* tetragonal Sn$_6$Si$_3$C [I$\bar{4}$m2]: TM (remark: doubtful) DOS within ~0.2 eV of E$_F$ 0.191 states/eV per atom
* VFeNi2 [P4/mmm], +1% biaxial strain in the (001) plane: LDA (VWN) (remark: doubtful) DOS within ~0.2 eV of E$_F$ 0.875 states/eV per atom, average Fermi velocity 1.838 10⁵ m/s, spin polarization near the Fermi level -78.51 %, largest on-site spin moment 1.290 μ_B
* tetragonal TaCo$_2$Al$_5$ [I4/mmm]: AM05 DOS within ~0.2 eV of E$_F$ 0.222 states/eV per atom
* orthorhombic Ta$_4$Mo$_3$Ir [Pmmm], (001) in-plane biaxial strain of +1.6%: HSE06 DOS within ~0.2 eV of E$_F$ 0.490 states/eV per atom, E$_{strain}$ 9.594 meV per atom, average in-plane stress (tensile positive) 5.287 GPa
* Nb2Ti3Cu4 [P-3m1]: TASK DOS within ~0.2 eV of E$_F$ 1.181 states/eV per atom
* TiV5Cr2 [I4/mmm]: r²SCAN (remark: doubtful: a missing or small moment may come from starting with too little spin, or none) DOS within ~0.2 eV of E$_F$ 1.498 states/eV per atom
* monoclinic Ru$_5$Pt$_3$ [C2/m]: AM05 DOS within ~0.2 eV of E$_F$ 1.136 states/eV per atom
* tetragonal HfIr$_5$Al$_4$ [P4/mmm], under uniaxial strain of +1.5% in the [001] direction: PBEsol DOS within ~0.2 eV of E$_F$ 0.217 states/eV per atom, E$_{strain}$ 2.449 meV per atom, uniaxial stress (tension positive) 3.831 GPa
* tetragonal Pd$_4$Ni$_3$Ga [I4/mmm]: MS-PBEl DOS within ~0.2 eV of E$_F$ 0.886 states/eV per atom, spin polarization near the Fermi level -73.76 %, largest on-site spin moment 0.946 μ_B
* tetragonal Ti$_4$FeAu$_3$ [P4/mmm]: r²SCAN DOS within ~0.2 eV of E$_F$ 1.054 states/eV per atom
* hexagonal Ba$_2$AuNiSb$_2$ [P$\bar{6}$m2]: r²SCAN DOS within ~0.2 eV of E$_F$ 0.637 states/eV per atom, Voigt–Reuss–Hill shear modulus 27.08 GPa, Young's modulus (Voigt–Reuss–Hill average) 69.45 GPa, c$_{11}$ 104.4 GPa, c$_{12}$ 52.31 GPa, c$_{13}$ 26.90 GPa
* tetragonal VNbO$_4$ [P$\bar{4}$m2]: PBEsol DOS within ~0.2 eV of E$_F$ 0.355 states/eV per atom, spin polarization near the Fermi level 86.86 %, largest on-site spin moment 1.380 μ_B